Computed values

tetragonal CuAg₂AsSe₄ (space group I-42m), neutral silver vacancy (V_Ag), Ag-rich
functional: r2SCAN+rVV10
formation energy: 0.21 eV

orthorhombic In₂CaSe₄ (space group Fddd)
functional: r2SCAN+rVV10
formation energy: -1.13 eV per atom

tetragonal In₈Ag₄Rb (space group I4/mmm)
functional: r2SCAN meta-GGA
calculated band gap: 0.00 eV

Tl3NdS3 (space group P21/m)
functional: r2SCAN+rVV10
volume: 29.9 Å³ per atom

tetragonal Cu₃Sr₆N₅ (space group P4₂mc), cobalt interstitial (Coᵢ)
functional: r2SCAN meta-GGA
remark: with one Cu atom pushed out of its site, may include the filling of a band, with the framework broken
binding energy of one added Co atom: -1.73 eV

TmBiO3 (space group Ibca)
functional: r2SCAN meta-GGA
density: 9.10 g/cm³
energy above competing phases: 78 meV/atom

tetragonal Ni₂LaB₂ (space group I4/mmm)
functional: r2SCAN meta-GGA
formation energy: -0.40 eV per atom

orthorhombic Cu₂PSe₃ (space group Imm2)
functional: r2SCAN meta-GGA
net magnetic moment: 0.00 μB per atom

orthorhombic Pd₅Hf (010) surface (space group Cmmm)
functional: r2SCAN+rVV10
work function: 4.74 eV

ikunolite (Bi4S3) (space group R-3m)
functional: rev-vdW-DF2
density: 7.79 g/cm³
energy above competing phases: 28 meV/atom
states at Fermi level: 0.16 per eV per atom
lab value: density 7.97 g/cm³ (ikunolite, natural mineral, about 8% of S replaced by Se, X-ray cell)

cubic InIrLi₂ (space group F-43m)
functional: r2SCAN meta-GGA
net magnetic moment: 0.00 μB per atom

rhombohedral Ga₂Sr₃O₆ (space group R3c)
functional: HSE06 hybrid DFT
calculated least direct gap: 4.68 eV
calculated band gap with spin-orbit coupling: 4.68 eV